Simulation summary

crystal; symmetry; functional; remark; energy of mixing from Cu3TaS4 and Cu3TaSe4 in the P-43m structure [meV/atom]
Cu3TaSeS3; R3m; HSE; doubtful: it includes the strain energy of another functional's geometry; -1.714